First-principles data

cubic Y2O3 (Ia-3), Hf on Y's site, charge 0, spin 1/2, on the Y site with 6 O at a mean 2.28 Å, about C1 symmetry, nucleus: Y with 6 O at 2.24 to 2.38 Å, 3.82 Å from the atom with the most spin by r2SCAN on HSE06 geometries (remark: hardly checked against measurements for such a metal; the orbital term is left out, and may be large; the isotropic part lacks core polarization) → ⁸⁹Y Fermi contact coupling a_iso -28.3 MHz, Y-89 axial HFCC b (A∥ = a_iso + 2b) -3.48 MHz